Calculations on Au5Pt4 (I4/mmm, no. 139) with r2SCAN yield an elastic constant (C11) of 249 GPa, an elastic constant (C12) of 162 GPa, an elastic constant (C13) of 184 GPa, an elastic constant (C33) of 226 GPa, an elastic constant (C44) of 54.7 GPa and an elastic constant (C66) of 14.2 GPa.
Calculations on Zn4Au2Zr3 (C2/m, no. 12) with r2SCAN yield an elastic constant (C11) of 194 GPa, an elastic constant (C12) of 82.5 GPa, an elastic constant (C13) of 98.3 GPa, an elastic constant (C22) of 238 GPa, an elastic constant (C23) of 87.7 GPa and an elastic constant (C33) of 160 GPa.
With r2SCAN, we obtain for AlMg3Ba (P21/m, no. 11) an elastic constant (C44) of 31.8 GPa, an elastic constant (C55) of 9.7 GPa, an elastic constant (C66) of 23.3 GPa, an elastic constant (C15) of -0.3 GPa, an elastic constant (C25) of -0.5 GPa and an elastic constant (C35) of -8.9 GPa.
With r2SCAN, we obtain for RuZr3 (Immm, no. 71) an elastic constant (C44) of 66.3 GPa, an elastic constant (C55) of 70.8 GPa and an elastic constant (C66) of 39.0 GPa.
Calculations on MoO2Te (P-1, no. 2) with r2SCAN+U yield an elastic constant (C45) of -12.5 GPa, an elastic constant (C46) of -0.3 GPa and an elastic constant (C56) of -1.1 GPa.
With r2SCAN+rVV10, we obtain for TeSe2 (C2) an elastic constant (C11) of 23.3 GPa, an elastic constant (C12) of 10.2 GPa, an elastic constant (C13) of 23.7 GPa, an elastic constant (C22) of 27.2 GPa, an elastic constant (C23) of 20.8 GPa and an elastic constant (C33) of 80.5 GPa.
With r2SCAN+rVV10, we obtain for C26H22N2O10S2 (P-1, no. 2) an elastic constant (C24) of 1.4 GPa, an elastic constant (C25) of -4.5 GPa, an elastic constant (C26) of 1.0 GPa, an elastic constant (C34) of -0.2 GPa, an elastic constant (C35) of -12.5 GPa and an elastic constant (C36) of -0.8 GPa.
Calculations on AlGa2Pt2PdZr3 (Amm2, no. 38) with r2SCAN yield an elastic constant (C11) of 204 GPa, an elastic constant (C12) of 130 GPa, an elastic constant (C13) of 134 GPa, an elastic constant (C22) of 262 GPa, an elastic constant (C23) of 102 GPa and an elastic constant (C33) of 259 GPa.
With r2SCAN, we obtain for Al20V2Er (Fd-3m, no. 227) an elastic constant (C11) of 179 GPa, an elastic constant (C12) of 63.5 GPa and an elastic constant (C44) of 70.4 GPa.
Calculations on RhPdSe4 (P2/m, no. 10) with r2SCAN+rVV10 yield an elastic constant (C11) of 74.8 GPa, an elastic constant (C12) of 40.3 GPa, an elastic constant (C13) of 40.1 GPa, an elastic constant (C22) of 151 GPa, an elastic constant (C23) of 57.1 GPa and an elastic constant (C33) of 161 GPa.
With r2SCAN, we obtain for UPt3Rb2S6 (Fmmm, no. 69) an elastic constant (C44) of 12.6 GPa, an elastic constant (C55) of 8.5 GPa and an elastic constant (C66) of 9.3 GPa.
With r2SCAN+rVV10, we obtain for FeS6F2 (P-1, no. 2) an elastic constant (C11) of 41.1 GPa, an elastic constant (C12) of 4.3 GPa, an elastic constant (C13) of 8.9 GPa, an elastic constant (C22) of 49.6 GPa, an elastic constant (C23) of 21.0 GPa and an elastic constant (C33) of 63.9 GPa.
With r2SCAN, we obtain for Sn2Zn2Mg2Ba (R-3m, no. 166) an elastic constant (C11) of 74.5 GPa, an elastic constant (C12) of 32.6 GPa, an elastic constant (C13) of 21.9 GPa, an elastic constant (C33) of 79.8 GPa, an elastic constant (C44) of 31.8 GPa and an elastic constant (C14) of 14.0 GPa.
With r2SCAN, we obtain for MgFe2B6 (Immm) an elastic constant (C44) of 185 GPa, an elastic constant (C55) of 157 GPa and an elastic constant (C66) of 138 GPa.
Calculations on C10H18O3 (P-1, no. 2) with r2SCAN+rVV10 yield an elastic constant (C45) of -1.8 GPa, an elastic constant (C46) of 0.6 GPa and an elastic constant (C56) of -1.2 GPa.
Calculations on La2Cu(SeO3)4 (P21/c) with r2SCAN yield an elastic constant (C11) of 61.0 GPa, an elastic constant (C12) of 33.2 GPa, an elastic constant (C13) of 31.8 GPa, an elastic constant (C22) of 112 GPa, an elastic constant (C23) of 46.5 GPa and an elastic constant (C33) of 119 GPa.